DFT results

An In atom (bonded to 6 O; to 5 O without the defect; 2.85 Å from the defect) at interstitial H (charge +1; as a hydroxyl; nearest metals Zn at 2.3 Å, Zn at 2.5 Å, In at 2.6 Å, In at 2.8 Å and In at 2.8 Å) in a-In–Ga–Zn–O with cation ratio In:Ga:Zn = 3:1:1 was studied in HSE06 on r²SCAN geometries (remark: such values missed their lab check, which had only other elements; a learned potential made the glass; includes a lasting rearrangement of the glass), where its QCC C_Q for In-115 equals 247 MHz.
An In atom (bonded to 5 O at 2.04 to 2.20 Å) in amorphous InGaO_x (In/Ga = 3/1) (undefected host, quenched structure no. 6) was studied in r²SCAN (remark: such values missed their lab check, which had only other elements; a learned potential made the glass), where its QCC C_Q for In-115 equals 283 MHz and its η_Q equals 0.80.
An In atom (bonded to 5 O; to 6 O without the defect; 3.74 Å from the defect) at interstitial H (charge +1; as a hydroxyl; nearest metals In at 2.5 Å, In at 2.6 Å, Ga at 2.9 Å, In at 3.2 Å and In at 3.5 Å) in underdense amorphous InGaZnO₄ of density 5.53 g/cm³ was studied in HSE06 on r²SCAN geometries (remark: such values missed their lab check, which had only other elements; a learned potential made the glass), where its QCC C_Q for In-115 equals -375 MHz.
Within HSE06 on r²SCAN geometries, an In atom (with a share of the trapped electrons; neighbours O at 2.10, 2.17 and 2.21 Å; nearest metal In at 2.82 Å; 3.06 Å from the defect) at interstitial H (charge -1; as a hydroxyl; nearest metals In at 2.6 Å, In at 2.8 Å, In at 2.8 Å, In at 2.8 Å and In at 2.8 Å) in amorphous InZnO_x (In/Zn = 5/1) (remark: such values missed their lab check, which had only other elements; a learned potential made the glass; it may ionize in a larger cell; metals trap two of the electrons, and in HSE06 such forms are almost never as stable as charge +1; includes a lasting rearrangement of the glass; the sign means little, as η is near 1) is found to have a QCC C_Q for In-115 of 404 MHz and a η_Q of 0.97.
Within HSE06 on r²SCAN geometries, an In atom (bonded to 6 O; 2.60 Å from the defect) at interstitial H (charge +1; as a hydroxyl; nearest metals In at 2.5 Å, In at 2.5 Å, In at 2.6 Å, In at 2.9 Å and Ga at 3.0 Å) in amorphous InGaO_x (In/Ga = 2/1) (remark: such values missed their lab check, which had only other elements; a learned potential made the glass) is found to have a QCC C_Q for In-115 of 293 MHz.
An In atom (with a share of the trapped electrons; neighbours O at 2.15, 2.25 and 2.32 Å; nearest metal Ga at 2.67 Å; 3.34 Å from the defect) at interstitial H (charge -1; as a hydroxyl; nearest metals Ga at 2.4 Å, Ga at 2.5 Å, In at 2.6 Å, In at 2.9 Å and Ga at 3.3 Å) in a-In–Ga–Zn–O with cation ratio In:Ga:Zn = 3:2:1 was studied in HSE06 on r²SCAN geometries (remark: such values missed their lab check, which had only other elements; a learned potential made the glass; metals trap two of the electrons, and in HSE06 such forms are almost never as stable as charge +1), where its QCC C_Q for In-115 equals -451 MHz and its η_Q equals 0.45.
An In atom (bonded to 6 O; 2.64 Å from the defect) at interstitial H (charge +1; as a hydroxyl; nearest metals In at 2.5 Å, In at 2.6 Å, In at 2.7 Å, In at 2.8 Å and In at 3.0 Å) in In₂O₃ with an amorphous structure was studied in LAK on r²SCAN geometries (remark: such values missed their lab check, which had only other elements; a learned potential made the glass), where its QCC C_Q for In-115 equals -153 MHz.
Within r²SCAN, an In atom (with a share of the trapped electrons; neighbours O at 2.21, 2.22, 2.25 and 2.36 Å; nearest metal Zn at 2.72 Å; 1.84 Å from the defect) at an O vacancy with one H 3.8 Å away (charge -1; as H on metal; the missing O was bonded to 3 In and 1 Zn; the metals nearest to the vacant site are Zn at 1.8 Å, In at 1.8 Å, In at 2.2 Å, Zn at 2.9 Å and In at 3.2 Å) in amorphous In-Zn oxide (In:Zn = 2:1) (remark: such values missed their lab check, which had only other elements; a learned potential made the glass; it may ionize in a larger cell; metals trap two of the electrons, and in HSE06 such forms are almost never as stable as charge +1) is found to have a QCC C_Q for In-115 of -321 MHz and a η_Q of 0.85.
Within HSE06 on r²SCAN geometries, an In atom (bonded to 5 O; 2.65 Å from the defect) at an O vacancy holding one H (charge -1; as H on metal; the missing O was bonded to 3 In and 1 Zn; nearest metals Zn at 1.7 Å, In at 1.9 Å, In at 2.7 Å, Zn at 3.1 Å and In at 3.2 Å) in a-In–Ga–Zn–O with cation ratio In:Ga:Zn = 5:1:6 (remark: such values missed their lab check, which had only other elements; a learned potential made the glass; metals trap two of the electrons, and in HSE06 such forms are almost never as stable as charge +1) is found to have a QCC C_Q for In-115 of -123 MHz.
An In atom (bonded to 6 O; 3.61 Å from the defect) at an O vacancy (charge 0; the missing O was bonded to 3 In and 2 Zn; nearest metals In at 1.5 Å, In at 2.3 Å, In at 2.4 Å, Zn at 2.4 Å and Zn at 2.5 Å) in a-In–Ga–Zn–O with cation ratio In:Ga:Zn = 4:1:1 was studied in r²SCAN (remark: such values missed their lab check, which had only other elements; a learned potential made the glass), where its QCC C_Q for In-115 equals 119 MHz and its η_Q equals 0.62.
Within r²SCAN, an In atom (bonded to 7 O; to 6 O without the defect; 2.62 Å from the defect) at interstitial H (charge -1; as a hydroxyl; nearest metals Ga at 2.4 Å, In at 2.6 Å, Ga at 2.7 Å, Ga at 2.8 Å and Ga at 3.1 Å) in amorphous In-Ga oxide (In:Ga = 1:2) (remark: such values missed their lab check, which had only other elements; a learned potential made the glass; metals trap two of the electrons, and in HSE06 such forms are almost never as stable as charge +1; includes a lasting rearrangement of the glass) is found to have a QCC C_Q for In-115 of -119 MHz and a η_Q of 0.65.
Within HSE06 on r²SCAN geometries, an In atom (bonded to 6 O at 2.09 to 2.49 Å) in a-In–Ga–Zn–O with cation ratio In:Ga:Zn = 2:3:1 (undefected host, quenched structure no. 7) (remark: such values missed their lab check, which had only other elements; a learned potential made the glass) is found to have a QCC C_Q for In-115 of 254 MHz.